Simulation summary

| formula | symmetry | system | theory | density of states within about 0.2 eV of the Fermi energy [states/eV per atom] |
|---|---|---|---|---|
| La₂SeSTe₄ | Amm2 | 2D sheet, 2-layer slab | LDA | 0.183 |
| TiVInC | P63mc | - | r2SCAN | 0.599 |